Simulation summary

Formula; Method; Remark; Result
Fm3̄m Na₂Se(111)/R3̄c Al₂O₃(0001); r²SCAN+rVV10; -; "ideal work of separation 1.82 J m-2; shortest interatomic distance across the interface 2.32 Å; interfacial dipole energy -2.54 eV"
R-3 MnTiO3(10-14) on Fm-3m Cs2SnCl6(110); r²SCAN+rVV10; -; "ideal work of separation 0.365 J m-2; shortest interatomic distance across the interface 2.66 Å; interfacial dipole energy 0.480 eV"
Fm3̄m Al(111)/P4/mmm Ca₃BN₃(110); r²SCAN+rVV10; this method failed a lab check: work of separation; ideal work of separation 1.14 J m-2
P2₁2₁2₁ KAs(001)/I4₁/amd LuVO₄(100); r²SCAN+rVV10; -; "ideal work of separation 0.607 J m-2; shortest interatomic distance across the interface 2.58 Å; interfacial dipole energy -2.81 eV"
R3̄m Bi₄Te₃(101̄4)/P6₃/m AcCl₃(101̄0); r²SCAN+rVV10; -; "ideal work of separation 0.286 J m-2; shortest interatomic distance across the interface 3.01 Å; interfacial dipole energy -0.101 eV"
Fm3̄m BaF₂(111)/P6₃/mmc MoSe₂(0001); r²SCAN+rVV10; -; "ideal work of separation 0.270 J m-2; shortest interatomic distance across the interface 3.02 Å; interfacial dipole energy -0.00356 eV"
P4/mbm Nb₃Si₂(111)/P6/mmm LaCu₂(0001); r²SCAN+rVV10; -; "ideal work of separation 3.49 J m-2; shortest interatomic distance across the interface 2.25 Å; Φ(Nb₃Si₂) − Φ(LaCu₂) -0.250 eV"
P4₂/nmc ZrO₂(100)/Fm3̄m PbS(110), coincidence cell 2; r²SCAN+rVV10; -; "ideal work of separation 0.757 J m-2; shortest interatomic distance across the interface 2.31 Å; interfacial dipole energy -0.344 eV"